Calculated properties

Q: What does r²SCAN give for RhSnCl5 (space group No. 19)?
A: The bulk modulus is 6 GPa.

Q: What does r²SCAN give for Ba4O(O2)3 (space group No. 12)?
A: The volume is 17.7 Å³/atom.

Task: estimate the r²SCAN result for TaAsO4 (space group No. 14).
Answer: volume 13.4 Å³/atom

Task: estimate the r2SCAN+rVV10 result for GdIn17SnSe8S9 (space group P3m1) (remark: the magnetic order is undecided).
Answer: net moment 0.19 μB/atom

Task: estimate the r2SCAN with independent particles and HSE06's gap, at long wavelengths result for Ba4Sr4Y4Al3SiO17N2F (space group No. 8) (gap: HSE06, wavelength: 589, thickness: 500).
Answer: long-wave refractive index by independent particles 1.94 and long-wave birefringence by independent particles 0.017

Q: What does r2SCAN+U, with faces that a learned potential relaxed and DFT didn't give for Ag3VO4 (space group No. 218)?
A: The formation energy of a 5 nm particle, from slabs that a learned potential relaxed and DFT didn't is -1.114 eV per atom.

Task: estimate the r²SCAN result for Hf19Os25Ga11 (space group No. 79).
Answer: shear modulus 129 GPa and Young's modulus 326 GPa

Q: What does r²SCAN give for BaTiO2(O2) (space group No. 33)?
A: The energy of formation is -2.72 eV/atom.

Q: What does r²SCAN give for the (110) surface of Si2BP (space group I-42d)?
A: The surface energy is 1.90 J/m2.

Q: What does HSE give for Mg2SnP2Te (space group No. 119)?
A: The calculated band gap is 1.51 eV.

Q: What does r²SCAN give for the (211) surface of Fe2AlSi (space group Fm-3m)?
A: The work function is 4.45 eV.

Task: estimate the r²SCAN result for K3BaW4O12 (space group Im-3m) (remark: the magnetic order is undecided).
Answer: net moment 0.02 μB/atom